DFT results

We ran optB88-vdW//rev-vdW-DF2 on an adsorbed NH2 layer on the Si-terminated (021) surface of C49-phase TiSi2 (lattice constants a < c < b) (surface cell area 1.36 nm²) (remark: not checked against measurements; the surface itself rearranges; lies above a mixture of thinner and denser layers in rev-vdW-DF2) and found that its mean formation energy per adsorbate at 8.8 per nm², against NH3(g) and H2(g) is -0.69 eV.